Calculated properties

Calculations on MoI3(ads) → MoI2(ads) + I(ads) on the Mo(321) surface with harmonic transition-state theory on r2SCAN+rVV10//rev-vdW-DF2 (remark: the same calculation in rev-vdW-DF2 missed its lab check on barriers; a bond is so stretched that an adsorbate may be little more than its pieces) yield a log10(kf/s⁻¹) at 200 °C of 11.4, a log10(kf/s⁻¹) at 300 °C of 11.5 and a log10(kf/s⁻¹) at 400 °C of 11.6.
With harmonic transition-state theory on rev-vdW-DF2, we obtain for the reaction Ru(EtCp)(dmpd)* → Ru(dmpd)* + (EtCp)* on Ru(0001) precovered with 1.3 (EtCp) per nm² (1.59 nm² cell, dmpd: 2,4-dimethylpentadienyl) (remark: this method missed its lab check on clean surfaces' barriers; DFT didn't follow the whole path; the saddle is mainly another motion than the bond's breaking; may be too fast, as any rise to the separated fragments isn't counted) a log10(kf/s⁻¹) at 200 °C of 1.5, a log10(kf/s⁻¹) at 300 °C of 3.5 and a log10(kf/s⁻¹) at 400 °C of 4.9.